Simulation summary

According to rev-vdW-DF2//r²SCAN+rVV10, the etch step (*O)3Si(SH) + HF(g) + H2O(g) → (*O)3SiF + H2O(g) + H2S(g) (HF replacing SH, with H2O as the proton's relay) on α-cristobalite SiO2(101) with 4.9 single silanols per nm² (1.63 nm² cell) (remark: not checked against measurements) has an energy of co-adsorption of both molecules prior to reaction (exothermic negative) of -1.31 eV.

According to r²SCAN+rVV10, the etch step (*Si)GeCl3 + HF(g) + H2O(g) → *SiH + GeCl3F(g) + H2O(g) (HF breaking the last Ge-Si back bond, with H2O as the proton's relay) on (111)-oriented silicon in which every top surface atom carries one H atom (computational cell spanning 1.15 nm² in the surface plane) (remark: not checked against measurements) has an energy of co-adsorption of both molecules prior to reaction (exothermic negative) of -0.86 eV, an energy of the separated products relative to the separated reactants of 0.27 eV, a relative energy of the adsorbed product state (separated reactants = 0) of -0.23 eV and an energy cost of releasing both volatile products from the surface into the gas phase of 0.50 eV.